Crystal	Method	Remark	Log10 of the desorption rate constant in s⁻¹ (200 °C)	Log10 of the desorption rate constant in s⁻¹ (300 °C)	Log10 of the desorption rate constant in s⁻¹ (400 °C)
SiH3N(CH3)2 adsorbed on Mo(111)	detailed balance with unit sticking on rev-vdW-DF2	this method missed its lab check on binding energies; some starts fell apart, so it may be short-lived	-6.3	-2.1	0.9